r2SCAN gives rhombohedral Zr2Ti4NbN7 (space group R-3m) a density of states N(E) averaged over approximately E_F ± 0.4 eV of 0.394 states/eV per atom.
optB88-vdW gives tetragonal SnGe2Si5 (space group I-42m) a volume per atom of 23.0 A^3/atom.
vdW-DF3-opt1 predicts that Ge incorporated on the Pt sublattice (Ge_Pt) (next to 3 Pt and 3 Te) in monoclinic Pt2Te3 (space group C2/m) (1 of 12 replaced) has a density of states N(E) averaged over approximately E_F ± 0.4 eV of 0.398 states/eV per atom.
r2SCAN+rVV10 gives Ni incorporated on the Sc sublattice (Ni_Sc) (site 1 of 2) in rhombohedral Y3ScO6 (space group R-3) (1 of 4 replaced) a computed largest energy gap near the Fermi level of 2.379 eV and a computed HOMO-LUMO energy gap ΔE_HL of 0.455 eV.
SG4 predicts that orthorhombic HfZrRh2Cu2Zn2 (space group C222) has a density of states N(E) averaged over approximately E_F ± 0.4 eV of 0.575 states/eV per atom.
PBEsol predicts that a (0001) surface slab of NbAu4 (film thickness ~12 Å, {111}-oriented with respect to the parent cubic axes, Hg in place of the outermost Au) has an electron work function of 4.40 eV.
HSE06 gives triclinic In6Ga2PNAs6 (space group P1) (remark: doubtful: the gap is so narrow that the bands may be crossed or inverted) a computed bandgap energy of 0.02 eV.
PBEsol gives tetragonal La2PdGa (space group P4/mmm) a heat of formation of -0.62 eV per atom.
r2SCAN predicts that a tetragonal Ir4Rh(110) slab (space group I4/m) (thickness t = 8.5 Å) has a surface energy of 3.38 J m-2.
r2SCAN gives monoclinic BaScAgSe3 (space group P2_1/m) an electron effective mass of 0.55 m₀.
MS1 gives a neutral As-on-In antisite (site 3 of 4) in In4Al2N5As (space group Cm) (36-atom cell) a density of states N(E) averaged over approximately E_F ± 0.4 eV of 0.088 states/eV per atom.
r2SCAN predicts that a neutral P monovacancy (V_P) (site 4 of 4) in trigonal GaAl5P4As2 (space group P3m1) (36-atom supercell, referenced to the pure elements) has a defect formation energy of 4.65 eV.
PBEsol gives a neutral Mo antisite on the Cu site (Mo_Cu) in tetragonal MoCuAl2 (space group P4/mmm) (cell size N_atoms = 32) (remark: doubtful) a total magnetic moment per cell of 0.658 Bohr magnetons.
PBEsol gives the (110) surface of Mg2C (space group Fm-3m) (11.5 Å film) a valence band maximum below the vacuum level of 4.02 eV.
PBEsol predicts that a neutral P antisite on the N site (P_N) (site 2 of 2) in monoclinic Al6N2P3As (space group Cm) (36-atom supercell, referenced to the pure elements) has a defect formation energy of 1.33 eV.
r2SCAN gives trigonal In3AlGa2As3Sb3 (space group P31m) (remark: doubtful: the gap is so narrow that the bands may be inverted) an electron effective mass of 0.04 m₀.
r2SCAN predicts that Co incorporated on the Ru sublattice (Co_Ru) (next to 5 As and 1 P) in monoclinic Ru2As3P (space group Pm) (1 of 8 replaced) has a lattice parameter a of 5.328 angstrom, a b lattice parameter of 2.977 angstrom, a lattice constant c of 6.105 angstrom, an average distance from the dopant site to its 6 nearest neighbors of 2.394 angstrom and a lattice volume change on a per-atom basis of -0.868 %.
PET-OMat-S (machine-learned potential) predicts that a neutral Ge monovacancy (V_Ge) in monoclinic In2GeSiO7 (space group Cm) (44-atom supercell, referenced to the pure elements) has a defect formation energy of 11.43 eV.
MACE-MPA-0 (machine-learned potential) gives Y3LuS3O4 (space group Amm2) a volume per atom of 17.1 A^3/atom.
r2SCAN+SOC gives Hf incorporated on the Ti sublattice (Hf_Ti) in hexagonal Ti3Ir2Sn3 (space group P-62m) (1 of 9 replaced) a density of states N(E) averaged over approximately E_F ± 0.4 eV of 0.675 states/eV per atom.
PBEsol predicts that a monoclinic K2N2Cl(010) slab (space group C2/m) (thickness t = 8.4 Å) has an electron work function of 1.70 eV.
SOGGA predicts that P substituting for O in MgCdZn2O4 (space group I-4) (1 in 16) (remark: doubtful: it includes the strain energy of another functional's geometry) has a substitution energy E_sub of 4.79 eV.
r2SCAN gives Si incorporated on the P sublattice (Si_P) (site 1 of 2) in monoclinic SnPSe3 (space group Pc) (1 of 8 replaced) (remark: doubtful: this method may have relaxed the cell to another structure than the given one) a substitution energy E_sub of -0.30 eV.
r2SCAN predicts that the (001) surface of BaRhIn2 (space group Cmcm) (4.0 Å film) has an electron work function of 3.31 eV.
r2SCAN+SOC predicts that Sb incorporated on the Si sublattice (Sb_Si) (site 2 of 3) in cubic Fe11Si5 (space group Pm-3m) (with 20% antimony) has a density of states N(E) averaged over approximately E_F ± 0.4 eV of 0.637 states/eV per atom, a total magnetic moment per cell of 23.9 Bohr magnetons, a maximum local spin moment of 2.830 Bohr magnetons and a maximum on-site orbital magnetic moment (absolute value) of 0.047 Bohr magnetons.
r2SCAN gives a monoclinic Hg3ZrSe2Br6(001) slab (space group P2_1/c) (thickness t = 13.5 Å) a surface energy of 0.26 J m-2.
PBEsol predicts that a neutral Sb antisite on the Te site (Sb_Te) in rhombohedral Sb3Te2 (space group R-3m) (cell size N_atoms = 65) has a density of states N(E) averaged over approximately E_F ± 0.4 eV of 0.506 states/eV per atom.
HSE06 predicts that a trigonal Mn2Rh3Sb(10-10) slab (space group P-3m1) (thickness t = 7.5 Å) has a computed bandgap energy of 0.00 eV.
HSE06 gives cubic Cs2ScAgF6 (space group Fm-3m) a computed bandgap energy of 5.72 eV.
r2SCAN predicts that neutral He at an interstitial site (He_i) in hexagonal Mg4Zn3 (space group P6/mmm) (42-atom supercell, Zn-rich conditions) has a defect formation energy of 1.81 eV.
HSE06+D3(BJ) gives Ga substituting for Sn in TiSnPt2Se8 (space group P3m1) (1 in 4) a density of states N(E) averaged over approximately E_F ± 0.4 eV of 0.137 states/eV per atom.
PET-OMat-S (machine-learned potential) gives a neutral P monovacancy (V_P) (site 4 of 4) in monoclinic In6P4AsSb (space group C2) (36-atom supercell, referenced to the pure elements) a defect formation energy of 1.75 eV.